Calculated properties

At the hybrid DFT (HSE06) level, an O vacancy with added NH near the a-HfO2/a-In2O3 interface (1.0 Å into the amorphous HfO2 from interface 1) (remark: one site in one model; the passivant doesn't stay bonded at the defect; this method missed its lab check) shows a +1/0 trap level above the valence band edge of amorphous In2O3 of 1.63 eV.